First-principles data

compound  case  method  remark  result
amorphous InGaZnO_x (In/Ga/Zn molar ratio 1/3/2)  Zn atom (bonded to 4 O; 3.77 Å from the defect) at an O vacancy holding one H (charge -1; as H on metal; the missing O was bonded to 2 In and 1 Ga; nearest metals Ga at 1.8 Å, In at 1.8 Å, In at 2.0 Å, Ga at 3.2 Å and Ga at 3.2 Å)  r²SCAN  not checked against measurements; a learned potential made the glass; it may ionize in a larger cell; metals trap two of the electrons, and in HSE06 such forms are almost never as stable as charge +1; without the cell's charged background, about 0.2 eV higher per unit of positive charge; with the core hole its sign may differ  initial-state Zn 1s core-level shift (CLS) from the mean Zn binding energy in the defect-free film -0.32 eV; Zn 1s BE shift (initial state only, same atom, defective minus pristine) -0.10 eV
InGaZnO$_4$ quenched into the amorphous state at 270 K ps⁻¹  Zn atom (bonded to 4 O; 3.95 Å from the defect) at an O vacancy (charge 0; the missing O was bonded to 2 In and 2 Zn; nearest metals Zn at 1.7 Å, In at 1.9 Å, In at 2.1 Å, Zn at 2.6 Å and Zn at 3.2 Å)  r²SCAN  not checked against measurements; a learned potential made the glass; with the core hole its sign may differ  initial-state Zn 1s core-level shift (CLS) from the mean Zn binding energy in the defect-free film 0.20 eV; Zn 1s BE shift (initial state only, same atom, defective minus pristine) 0.04 eV
amorphous InGaZnO_x (In/Ga/Zn molar ratio 5/1/6)  Zn atom (bonded to 4 O; 3.93 Å from the defect) at an O vacancy holding one H (charge +1; as H on metal; the missing O was bonded to 4 In; nearest metals In at 1.9 Å, In at 2.3 Å, In at 2.3 Å, In at 2.4 Å and In at 3.8 Å)  r²SCAN  not checked against measurements; a learned potential made the glass; without the cell's charged background, about 0.2 eV higher per unit of positive charge; with the core hole its sign may differ  initial-state Zn 1s core-level shift (CLS) from the mean Zn binding energy in the defect-free film 0.09 eV; Zn 1s BE shift (initial state only, same atom, defective minus pristine) 0.17 eV
amorphous In-Ga-Zn oxide (In:Ga:Zn = 1:3:6)  Zn atom (bonded to 4 O; 3.99 Å from the defect) at an O vacancy holding one H (charge +1; as H on metal; the missing O was bonded to 1 Ga and 3 Zn; nearest metals Zn at 1.7 Å, Zn at 1.9 Å, Zn at 2.2 Å, Ga at 2.9 Å and Zn at 2.9 Å)  r²SCAN  not checked against measurements; a learned potential made the glass; without the cell's charged background, about 0.2 eV higher per unit of positive charge; with the core hole its sign may differ  initial-state Zn 1s core-level shift (CLS) from the mean Zn binding energy in the defect-free film 0.04 eV; Zn 1s BE shift (initial state only, same atom, defective minus pristine) 0.11 eV
amorphous InGaZnO_x (In/Ga/Zn molar ratio 4/2/3)  Zn atom (bonded to 4 O; 3.43 Å from the defect) at interstitial H (charge -1; as H on metal; nearest metals In at 1.9 Å, Ga at 2.0 Å, Ga at 2.1 Å, Ga at 2.8 Å and Zn at 3.4 Å)  r²SCAN  not checked against measurements; a learned potential made the glass; usually not the lowest form at this charge; without the cell's charged background, about 0.2 eV higher per unit of positive charge; with the core hole its sign may differ  initial-state Zn 1s core-level shift (CLS) from the mean Zn binding energy in the defect-free film 0.14 eV; Zn 1s BE shift (initial state only, same atom, defective minus pristine) 0.12 eV
amorphous InGaZnO_x (In/Ga/Zn molar ratio 1/1/4)  Zn atom (with a share of the trapped electrons; neighbours O at 1.92 and 1.99 Å; nearest metal In at 2.63 Å; 1.77 Å from the defect) at an O vacancy holding one H (charge -1; as H on metal; the missing O was bonded to 1 In and 3 Zn; nearest metals Zn at 1.6 Å, Zn at 1.8 Å, In at 2.0 Å, Zn at 2.1 Å and Zn at 3.5 Å)  r²SCAN  not checked against measurements; a learned potential made the glass; it may ionize in a larger cell; metals trap two of the electrons, and in HSE06 such forms are almost never as stable as charge +1; without the cell's charged background, about 0.2 eV higher per unit of positive charge; with the core hole its sign may differ  initial-state Zn 1s core-level shift (CLS) from the mean Zn binding energy in the defect-free film 1.03 eV; Zn 1s BE shift (initial state only, same atom, defective minus pristine) 1.24 eV
amorphous In-Ga-Zn oxide (In:Ga:Zn = 2:1:2)  Zn atom (with a share of the trapped electrons; neighbours O at 1.97, 2.02 and 2.19 Å; nearest metal Ga at 2.55 Å; 1.58 Å from the defect) at an O vacancy (charge 0; the missing O was bonded to 1 In, 1 Ga and 1 Zn; nearest metals Ga at 1.5 Å, Zn at 1.6 Å, In at 2.2 Å, Zn at 3.3 Å and Zn at 3.4 Å)  r²SCAN  not checked against measurements; a learned potential made the glass; with the core hole its sign may differ  initial-state Zn 1s core-level shift (CLS) from the mean Zn binding energy in the defect-free film 0.88 eV; Zn 1s BE shift (initial state only, same atom, defective minus pristine) 0.89 eV
amorphous InGaZnO_x (In/Ga/Zn molar ratio 3/1/2)  Zn atom (bonded to 5 O; 3.74 Å from the defect) at an O vacancy holding one H (charge +1; as H on metal; the missing O was bonded to 2 In, 1 Ga and 1 Zn; nearest metals In at 2.0 Å, In at 2.2 Å, Ga at 2.3 Å, Zn at 2.9 Å and Ga at 3.3 Å)  r²SCAN  not checked against measurements; a learned potential made the glass; without the cell's charged background, about 0.2 eV higher per unit of positive charge; with the core hole its sign may differ  initial-state Zn 1s core-level shift (CLS) from the mean Zn binding energy in the defect-free film 0.14 eV; Zn 1s BE shift (initial state only, same atom, defective minus pristine) -0.01 eV
amorphous In-Zn oxide (In:Zn = 1:3)  Zn atom (bonded to 4 O; to 3 O without the defect; 2.63 Å from the defect) at interstitial H (charge -1; as a hydroxyl; nearest metals Zn at 2.4 Å, Zn at 2.5 Å, Zn at 2.6 Å, Zn at 2.6 Å and Zn at 2.7 Å)  r²SCAN  not checked against measurements; a learned potential made the glass; it may ionize in a larger cell; metals trap two of the electrons, and in HSE06 such forms are almost never as stable as charge +1; without the cell's charged background, about 0.2 eV higher per unit of positive charge; with the core hole its sign may differ  initial-state Zn 1s core-level shift (CLS) from the mean Zn binding energy in the defect-free film 0.11 eV; Zn 1s BE shift (initial state only, same atom, defective minus pristine) -0.53 eV
amorphous In-Zn mixed oxide with a molar In-to-Zn ratio of 1:5  Zn atom (with a share of the trapped electrons; neighbours O at 2.04, 2.05 and 2.08 Å; nearest metal Zn at 2.70 Å; 1.51 Å from the defect) at an O vacancy (charge 0; the missing O was bonded to 4 Zn; nearest metals Zn at 1.5 Å, Zn at 1.8 Å, Zn at 2.0 Å, Zn at 2.4 Å and Zn at 3.2 Å)  r²SCAN  not checked against measurements; a learned potential made the glass; with the core hole its sign may differ  initial-state Zn 1s core-level shift (CLS) from the mean Zn binding energy in the defect-free film 0.88 eV; Zn 1s BE shift (initial state only, same atom, defective minus pristine) 0.88 eV
amorphous In-Ga-Zn oxide (In:Ga:Zn = 1:2:1)  Zn atom (neighbours O at 1.94, 2.05, 2.07, 2.09 and 2.13 Å; nearest metal Ga at 2.83 Å), defect-free, quenched sample 2  r²SCAN  not checked against measurements; a learned potential made the glass  initial-state Zn 1s core-level shift (CLS) from the mean Zn binding energy in the defect-free film -0.18 eV
amorphous InGaZnO_x (In/Ga/Zn molar ratio 1/1/2)  Zn atom (bonded to 4 O; to 5 O without the defect; 3.38 Å from the defect) at interstitial H (charge -1; as H on metal; nearest metals Zn at 1.7 Å, In at 1.9 Å, Ga at 2.9 Å, Zn at 3.4 Å and Zn at 3.5 Å)  r²SCAN  not checked against measurements; a learned potential made the glass; usually not the lowest form at this charge; without the cell's charged background, about 0.2 eV higher per unit of positive charge; with the core hole its sign may differ  initial-state Zn 1s core-level shift (CLS) from the mean Zn binding energy in the defect-free film 0.18 eV; Zn 1s BE shift (initial state only, same atom, defective minus pristine) -0.03 eV
amorphous Ga-Zn mixed oxide with a molar Ga-to-Zn ratio of 1:5  Zn atom (neighbours O at 1.96 and 1.96 Å; H at 1.62 and 1.72 Å; nearest metal Zn at 2.75 Å; 1.62 Å from the defect) at an O vacancy holding two H (charge 0; as two H on metals; the missing O was bonded to 4 Zn; nearest metals Zn at 1.7 Å, Zn at 1.8 Å, Zn at 2.8 Å, Zn at 2.9 Å and Zn at 3.7 Å)  r²SCAN  not checked against measurements; a learned potential made the glass; with the core hole its sign may differ  initial-state Zn 1s core-level shift (CLS) from the mean Zn binding energy in the defect-free film 1.17 eV; Zn 1s BE shift (initial state only, same atom, defective minus pristine) 0.06 eV